When tetragonal HfTiRh6 [P4/mmm, no. 123] is calculated with HSE06, the density of states within about 0.2 eV of the Fermi level is 0.617 states/eV per atom. When hexagonal Zr3CrAl3Si2 [P-62m, no. 189] is calculated with r2SCAN, the bulk modulus is 129 GPa. We ran PBEsol on Co4PdPt3 [Cm] (+0.75% shear strain between [100] and [010]) and found that its density of states within about 0.2 eV of the Fermi level is 0.948 states/eV per atom, its spin polarisation near the Fermi level is -70.12 %, its largest spin moment on one atom is 1.902 μB and its shear stress is 0.621 GPa. When NiBiNO [P4/nmm] (at 6 GPa) is calculated with r2SCAN, the change in volume is -4.864 %.